DFT results

| Formula | Functional | Remark | Result |
|---|---|---|---|
| Pm-3m FeNi3(100) on P42/nmc ZrO2(001) | r²SCAN+rVV10 | this method failed a lab check: work of separation | work of interfacial separation 1.93 J m-2 |
| orthorhombic AlInN2 (100) [wurtzite (11-20)] covered by monoclinic InGa3N4 (010) [wurtzite (11-20)] | r²SCAN+rVV10 | - | work of interfacial separation 4.11 J m-2; minimum atom–atom distance between film and substrate 1.89 angstrom; interface dipole barrier -0.292 eV |